Computed values

| crystal | system | theory | remark | energy of the parent bulk crystal relative to the bulk monoclinic (P21/c) phase [meV per cation] |
|---|---|---|---|---|
| freestanding (110)-oriented tetragonal HfO$_{2}$ (P42/nmc) thin film with a thickness of 6 cation layers | indexed on a 3.6 × 3.6 × 5.2 Å cell, with 1 × (O added as a peroxide) on each face per 26 Å² cell | r²SCAN+rVV10 | not checked against measurements | 127.8 |
| vacuum-separated ZrO$_{2}$ (001) slab containing 4 cation planes and constructed from the non-centrosymmetric orthorhombic structure (space group Pca2_1) | polar axis c, 1×2 cell, with 1 × (O²⁻ added on the positive face and O²⁻ taken off on the negative face) per 53 Å² cell | one-shot HSE06 on r²SCAN+rVV10 orbitals and geometries | not checked against measurements | 62.4 |